First-principles data

r2SCAN gives Mo(Nb) Σ3 (111)/[1-10] symmetric tilt grain boundary, bcc Mo host with Nb at the boundary (replacing the most tightly squeezed molybdenum atom, one solute atom for every 0.69 nm²) (remark: this method missed its lab check) an impurity segregation energy with respect to the substitutional position in bulk Mo (negative = attractive) of 0.50 eV.